Computed values

Formula  Symmetry  System  Theory  Remark  Result
Mg5In5Ga2  C2/m  (311) surface, ending in Mg5In5Ga2 over Mg5In5Ga2  r2SCAN  -  surface energy per unit area 0.48 J m-2
tetragonal CaWO4 (calcium tungstate)  #141  (110)-oriented surface, top layer 2 O, then CaW, from the bulk band edges  HSE06  -  ionisation energy 9.00 eV
tetragonal Zr2MnPd  #123  V_Pd⁰, Pd-rich  r2SCAN  -  formation energy before geometry optimization 2.21 eV; Δμ_tot 0.3 μB
zincblende gallium arsenide  -  Si_Ga-Zn_Ga associate  HSE06  shallow levels aren't counted  only stable charge state 0 e
cubic Sc3In  #221  isolated Zn impurity  r2SCAN  it replaces In; with a chemical potential of -1.46 eV for the replaced atom  enthalpy of dissolution of the solute from its elemental form -0.38 eV
tetragonal ZrSiO4 (zirconium silicate)  #141  (100)-oriented surface, top layer O, then ZrSiO2, from the bulk band edges  r2SCAN  -  ionisation energy 8.15 eV
AgMg2GaS4  I-42m  Mn on Mg's site  r²SCAN with HSE06 band edges  Its formation energy is below zero at every Fermi level, so either the crystal takes up this defect in bulk, or a competing phase that would limit it isn't listed  FWHM at 300 K of the luminescence from electron capture by a centre of charge +1 0.28 eV
Ho3CuSiS7  P63  (11-20) surface, ending in Ho over HoS, from the bulk band edges  r2SCAN  4f levels left out  conduction band minimum below the vacuum level 2.49 eV